DFT results

antimony replacing one silicon atom in the outermost layer of the (0001) surface of Ti5Si3 terminated by silicon and titanium by r²SCAN+rVV10 on rescaled rev-vdW-DF2 geometries (remark: the same calculation in rev-vdW-DF2 missed its lab check on pure metals; the slab may have a lower magnetic state) -> E_subst for Sb replacing Si, with μ(Sb) = E(SbH3, gas) − (3/2)E(H2, gas) and μ(Si) = E(solid Si) per atom -2.05 eV, seg. energy (ref. like site at depth 5.1 Å, negative favors this site) -1.65 eV
m-HfO2, Si(Hf)–Si(Hf) center, total spin moment of 0 μB in the 0 charge state and 1 μB in the -1 charge state by HSE06 (remark: one charge is never the lowest (negative U); one vibration describes it poorly; from an extrapolated curve; such barriers missed their lab check, and real ones can be far lower) -> ΔE_b for electron capture, q = 0 (classical, from potential energy curves along the configuration coordinate) 0.53 eV, electron capture barrier from Marcus theory (initial charge state 0) 0.28 eV
Ge(100)-(2×1), with one H on each dimer atom, etch step (*Ge)GeH3 + *Ge-H → *Ge + *Ge + GeH4(g) (GeH4 leaving, with a neighbour's H; once the site has reacted with 2 H2), 1.28 nm² cell by r²SCAN+rVV10 -> ZPE correction to the activation barrier -0.06 eV
wurtzite AlN, Li(Al)–Si(Al) center, lowest formation energy configuration for each q by DD-r²SCAN (remark: not checked against measurements) -> defect relaxation volume for q = 0 -0.4 Å³, formation energy sensitivity to equibiaxial tensile strain in the (001) plane for the defect with charge 0, ∂E_form/∂ε -45 meV/%, strain derivative of the defect formation energy for uniaxial stress along [100] (tensile strain positive), charge state 0, minimum over defect orientations -28 meV/%, maximum ∂E_form/∂ε over orientations, uniaxial tension along [100] with lateral relaxation, charge state 0 -10 meV/%